Crystal; Symmetry; System; Functional; Λ50 at 300 K (phonon BTE, MLIP) [nm]
AcI₃ (actinium(III) iodide); P6₃/m; temperature: 300; Boltzmann equation in PET-OMat (on a structure that the potential relaxed and DFT didn't); 8.2
CsLaHf₂S₆; C2/m; temperature: 300; Boltzmann equation in PET-MAD (on a structure that the potential relaxed and DFT didn't); 6.7